Crystal; Space group; Functional; Bulk modulus B [GPa]
LiAgPb2S3; Cm; PET-MAD-S 1.6 (machine-learned potential); 28
1T-TiSe2; -; rev-vdW-DF2; 39